compound; space group; case; functional; remark; result
monoclinic zirconia; -; nitrogen–fluorine complex (N(O)–F(O)), in its lowest form at each charge; HSE06; "the pair may not be bound; the supercell may bias an open shell's anisotropy; not checked against measurements"; "formation energy shift per percent of tensile biaxial (001) strain, q = +3, at EF = EV 10 meV/%; dE_f/dε (uniaxial stress ∥ [100], tensile ε > 0, q = +3, EF = E_VBM) 36 meV/%"
reaction CH2CH* → CH2C* + H* on Si-terminated ZrSi2(021) (axes c < a < b); -; -; rev-vdW-DF2; not checked against measurements; reaction energy E_rxn, non-interacting separate adsorbates 0.28 eV
amorphous GaZnO_x (Ga/Zn = 5/1); -; "Ga atom (bonded to 4 O; 2.31 Å from the defect) at an O vacancy (charge +2; the missing O was bonded to 3 Ga; nearest metals Ga at 2.3 Å, Ga at 2.3 Å, Ga at 2.6 Å, Ga at 2.8 Å and Ga at 3.5 Å)"; LAK on r²SCAN geometries; "such values missed their lab check; a learned potential made the glass"; ⁷¹Ga quadrupolar coupling constant C_Q -30.6 MHz
a-Zn₂SiO₄; -; reaction Zn-O + H2O → Zn-OH + H-O of one molecule with one Zn-O bond, lowest found in a search over such bonds; PBE0-D3(BJ) on r²SCAN+rVV10 geometries; "the same calculation in r2SCAN+rVV10 missed its lab check on reaction energies; a learned potential made the glass; the search is unsure in glasses with a metal; includes a settling of the glass itself"; ΔE_rxn (vs. free molecule + empty glass, negative = favourable) -1.48 eV
Na substitutional at the W site of freestanding single-layer 2H-WS₂; -; -; dielectric-dependent range-separated hybrid r²SCAN; such values missed their lab check; "(-1/-2) charge transition level above the VBM 2.59 eV; (-1/-2) charge transition level below the CBM 0.34 eV; ε(-1/-2) vs. vacuum -3.84 eV"
β-ZrF4(-111); -; reaction Zr(py)2* + 4 F* → Zr vacancy + ZrF4(py)2(g) (py = pyridine) at a top Zr atom (originally bonded to 6 F), 1.80 nm² cell; rev-vdW-DF2//r²SCAN+rVV10; "not checked against measurements; a state may be metastable"; etch product desorption energy 2.13 eV
clean Cu(111); -; "reaction HfCl4 → HfCl3* + Cl* at a full inhibitor layer of pyridine (bound by pyridine → C5H4N* + ½ H2; 4.7 per nm²), 1.48 nm² cell"; rev-vdW-DF2//r²SCAN+rVV10; "not checked against measurements; the inhibitors move aside, over an unknown barrier"; "ΔETS (vs. separated reactants) 0.82 eV; Ea from the adsorbed state 1.16 eV; shift of the transition-state energy by the inhibitor, inhibited less uninhibited surface, each at its best site 1.46 eV; E(adsorbed products) − E(separated reactants) 0.66 eV"
gas-phase dissociative electron attachment e⁻ + SiMe3(dmp) → SiMe2(dmp)⁻ + CH3; -; dmp: 3-dimethylaminopropyl; PBE0-D3(BJ)//ωB97X-D3(BJ); not checked against measurements; Eth (thermochemical, 0 K) 2.97 eV
Si(111) covered by 1 ML H (one per top Si atom); -; etch step (*Si)3SiF + HF(g) → (*Si)2SiF2 + *SiH (HF breaking the Si-Si back bond), 1.15 nm² cell; transition-state theory on HSE06-D3(BJ)//r²SCAN+rVV10; r2SCAN+rVV10 missed its lab check on barriers; "log10 of the reaction rate per free site (s⁻¹) from the gas at 1 Torr and 25 °C -24.5; log10 of the reaction rate per free site (s⁻¹) from the gas at 1 Torr and 250 °C -12.7; log10 of the reaction rate per free site (s⁻¹) from the gas at 1 Torr and 600 °C -6.3; log10 of the first-order rate constant in s⁻¹ for reaction of the adsorbed reactant at 25 °C -19.3; log10 of the first-order rate constant in s⁻¹ for reaction of the adsorbed reactant at 250 °C -6.0"
vacant O site near the interface of (001)-oriented monoclinic HfO₂ on amorphous SiO₂; -; 6.0 Å into the amorphous SiO2 from interface 1, total charge 0, reaction: Si-Si + H2 → Si-H + H-Si; HSE06 + transition-state theory with a kT/h prefactor; "one path at one site in one model; an end point may not be fully relaxed; the path dips below its start; the reactants have a lower arrangement; not checked against measurements"; "decadic logarithm of the forward rate constant in 1/s, corrected for zero-point energy, at 125 °C -19.1; decadic logarithm of the forward rate constant in 1/s, corrected for zero-point energy, at 400 °C -5.8"
wurtzite gallium nitride; P6₃mc, hexagonal; gold on the gallium site; HSE06; -; PL FWHM (300 K, electron capture, initial charge 0) 0.42 eV
SiO2 on 4H-SiC(11-20); -; "Si atom (bonded to 1 F at 1.59 Å and 3 C at 1.81 to 1.89 Å; bonded to the added F; 0.8 Å into the 4H-SiC from the interface) at a Si dangling bond (backed by three C) with added F (charge 0; 0.2 Å into the 4H-SiC from the interface) in a stack"; r²SCAN ΔSCF on HSE06 geometries; "atoms' shifts narrowly missed their lab check; one small model of the interface; the frozen core made Si's shifts 12% too large in test molecules"; ΔEB(Si 2p) relative to the mean EB inside the 4H-SiC without the defect 0.54 eV
Sr-substituted rutile TiO₂ with interstitial hydrogen (16-f.u. supercell, 1 Sr_Ti, 2 H_i); -; lowest arrangement found, stress-free, space group P1, the ideal rutile cell's axes a ≤ b, single domain at 0 K and fixed strain; r²SCAN+rVV10 with PBEsol's Born charges and ε∞; "this method missed its lab check; the rutile cell can't hold a distortion that may lower it; undoped rutile TiO2 comes out much too soft"; "average static permittivity ⟨εs⟩ 119; static εr (E ∥ a) 110; static permittivity εb 96.1; c-axis static κ 150"
reactant-side complex in the vapor-phase Al(CH₃)₃ + Si(O)(OSiH₃)₂ reaction producing Al(OSi(CH₃)(OSiH₃)₂)(CH₃)₂; -; "singlet; second reactant: a molecular model of a silanone, which is an Si=O; surface modeled: silica"; r²SCAN-D4//ωB97X-D3(BJ); not checked against measurements; ΔH(298 K) relative to separated reactants -30.3 kJ mol⁻¹
SiH₃N(CH₃)₂ on tetragonal WSi₂(112) with Si termination; -; -; detailed balance with unit sticking on optB88-vdW//rev-vdW-DF2; the same calculation in rev-vdW-DF2 missed its lab check on binding energies; "log10 of the desorption rate constant in s⁻¹ at 200 °C 4.8; log10 of the desorption rate constant in s⁻¹ at 300 °C 7.0; log10 of the desorption rate constant in s⁻¹ at 400 °C 8.6"
loss of F⁻ from AsHF₂ on gas-phase electron attachment to leave neutral AsHF; -; -; B2GP-PLYP-D3(BJ)//ωB97X-D3(BJ); not checked against measurements; Eth (thermochemical, 0 K) 1.23 eV